Crystal  Case  Theory  Remark  Share of the named motion in the band [%]
hydroxylated α-cristobalite SiO2(101) (single silanols, 4.9 OH/nm²)  band of the bend of OH bonded to Hf and Zr (mixed with the Zr-O stretch of OH bonded to Hf and Zr; the 3rd highest in wavenumber of 3 such; one mode per cell) at the reacting site after the step Zr-O-H* + HfCl4 → Zr-O-HfCl3* + HCl (earlier: ZrCl4 binds at O-H and loses Cl as HCl, then H2O replaces the grafted group's Cl with OH, releasing HCl (three times)), 1.6 nm² surface cell  r²SCAN+rVV10  the product may have lower forms  53